Simulation summary

Crystal & Symmetry & Case & Method & Result \\
\hline
K2MnH6 & Fm-3m & (110) surface, 11.4 Å film & HSE06 & geometric slab thickness excluding atomic radii 10.69 Å; separation of the closest pair of atoms 1.635 Å \\
Cs1 Li1 Pb1 Se2 & - & (001)-oriented film, thickness: approx. 10 Å, indexing: ordered cell, substitution: Tl for outermost Cs & PBEsol & E$_{vac}$ − E$_{CBM}$ 3.66 eV \\